| Crystal | Space group | Functional | MLFF-relaxed volume [A^3/atom] | MLFF formation energy at the MLFF-optimized geometry [eV atom⁻¹] | Energy above the hull after geometry optimization with a machine-learning force field alone [meV per atom] |
|---|---|---|---|---|---|
| triclinic Na4SnO4 (sodium orthostannate) | P-1 | the learned potential PET-MAD, at its own relaxed structure and not DFT's | 14.81 | -1.713 | 26 |
| W3Co3B2P | P-62m | a learned potential, which relaxed it where DFT didn't | 10.83 | -0.317 | 96 |
| Si2CNF | Pca21 | a learned potential, which relaxed it where DFT didn't | 11.47 | -1.371 | 69 |
| tetragonal Th3OsAs2 | P4/nmm | the learned potential PET-MAD, at its own relaxed structure and not DFT's | 26.35 | -1.139 | 21 |
| CsRu2Sb2 | I4/mmm | the learned potential PET-MAD, at its own relaxed structure and not DFT's | 28.03 | -0.235 | 97 |
| orthorhombic NaCuTiF7 | C222_1 | a learned potential, which relaxed it where DFT didn't | 12.27 | -2.916 | 35 |
| rhombohedral Rb2OsTaO6 | R-3m | a learned potential, which relaxed it where DFT didn't | 14.05 | -2.045 | 46 |
| Fe4Ti3O12 | P1 | a learned potential, which relaxed it where DFT didn't | 10.47 | -2.398 | 72 |
| orthorhombic EuNiIr | Imma | a learned potential, which relaxed it where DFT didn't | 16.69 | -0.423 | -14 |
| SrAl2ThO6 | R32 | the learned potential PET-MAD, at its own relaxed structure and not DFT's | 10.67 | -3.555 | 26 |
| RbNaMn2O4 | Pmn21 | a learned potential, which relaxed it where DFT didn't | 12.58 | -1.953 | 53 |
| monoclinic K3CuCl5 | C2/c | a learned potential, which relaxed it where DFT didn't | 26.14 | -1.718 | 46 |
| tetragonal SrCaHfO4 | P-42_1m | a learned potential, which relaxed it where DFT didn't | 14.48 | -3.542 | 80 |
| Na3BiMgO5 | P-1 | a learned potential, which relaxed it where DFT didn't | 11.79 | -1.852 | 9 |
| orthorhombic CaNpF6 | Pmn2_1 | the learned potential PET-OMATPES, at its own relaxed structure and not DFT's | 12.73 | -4.144 | -110 |
| trigonal Li5Nb4C3 | P-3m1 | a learned potential, which relaxed it where DFT didn't | 15.79 | -0.310 | 104 |